First-principles data

Pt2Re2Se5Te3 (space group #156) by HSE06 (remark: doubtful) => largest spin moment on one atom 2.328 μB